First-principles data

Q: What does SevenNet-0 (machine-learned potential) give for CdSiCS (P3m1)?
A: The isotropic shear modulus μ (Hill approximation) is 50.47 GPa, the VRH Young's modulus is 133.2 GPa, the C11 is 185.5 GPa, the C12 is 78.42 GPa, the C13 is 78.03 GPa and the C33 is 288.9 GPa.